Calculated properties

Within transition-state theory on r²SCAN+rVV10, triisobutylaluminium adsorbed on a full inhibitor layer of aniline (bound by aniline → C6H6N* + ½ H2; 1.9 per nm²), less one molecule per cell, on bare (0001) face of ruthenium (1.57 nm² supercell, gas pressure 10 Pa) (remark: not checked against measurements; with estimated vibrations) is found to have a base-10 logarithm of the equilibrium fractional coverage of the intact adsorbate at 250 °C, without reactions of 0.0.

RuO4 adsorbed on α-cristobalite SiO2(101) with 4.9 OCH3 per nm² (1.63 nm² cell, gas at 10 Pa) was studied in transition-state theory on rev-vdW-DF2//r²SCAN+rVV10 (remark: not checked against measurements), where its base-10 logarithm of the equilibrium fractional coverage of the intact adsorbate at 250 °C, without reactions equals -8.9.

Mo(C6H6)2 adsorbed on a full inhibitor layer of aniline (bound by aniline → C6H6N* + ½ H2; 2.7 per nm²), less one molecule per cell, on bare W(110) (1.48 nm² cell, gas at 10 Pa) was studied in transition-state theory on optB88-vdW//r²SCAN+rVV10 (remark: not checked against measurements; a structure isn't fully relaxed; with estimated vibrations), where its base-10 logarithm of the equilibrium fractional coverage of the intact adsorbate at 250 °C, without reactions equals -2.9.

Bis(ethylcyclopentadienyl)ruthenium adsorbed on a full inhibitor layer of aniline (bound by aniline → aniline*; 3.3 per nm²) on F-terminated amorphous HfO<sub>2</sub> (6.7 F nm⁻²) (1.19 nm² supercell, gas pressure 10 Pa) was studied in transition-state theory on optB88-vdW//r²SCAN+rVV10 (remark: not checked against measurements; one patch of a glass that a learned potential made; the slab has a lower form; with estimated vibrations), where its base-10 logarithm of the equilibrium fractional coverage of the intact adsorbate at 250 °C, without reactions equals -4.8.

Mo(CO)6 adsorbed on a full inhibitor layer of bis(dimethylamino)dimethylsilane (bound by SiMe2(NMe2)2 → SiC4H12N* + C2H6N*; 1.1 per nm²) on bare (100) face of TiN (1.78 nm² supercell, gas pressure 10 Pa) was studied in transition-state theory on rev-vdW-DF2//r²SCAN+rVV10 (remark: not checked against measurements; with estimated vibrations), where its base-10 logarithm of the equilibrium fractional coverage of the intact adsorbate at 250 °C, without reactions equals -11.8.

Tricarbonyl(1,3-cyclohexadiene)ruthenium adsorbed on a full inhibitor layer of pyridine (bound by pyridine → C5H4N* + ½ H2; 4.7 per nm²) on bare Cu(111) (1.48 nm² cell, gas at 10 Pa) was studied in transition-state theory on r²SCAN+rVV10 (remark: not checked against measurements; with estimated vibrations), where its base-10 logarithm of the equilibrium fractional coverage of the intact adsorbate at 250 °C, without reactions equals -10.7.